First-principles data

| Crystal | Space group | Theory | Cell volume per atom [Å3/atom] |
|---|---|---|---|
| BaSnF₆ | Fm-3m | PET-MAD-S 1.6 (machine-learned potential) | 24 |
| Ga₄PAs₂N | Amm2 | PBEsol | 19 |
| Pd₆Pt₂Ag | Immm | PBEsol | 15 |
| Zr₄AgAl₃ | Pmmm | PBEsol | 19 |
| SnReS₄ | R3m | LDA | 19 |
| TaCoSi | F-43m | LDA | 14 |
| ordered Mg₀.₅Cd₀.₅O | R3m | r2SCAN | 14 |
| Ta₂Nb₂NiPd | P4mm | HISS | 16 |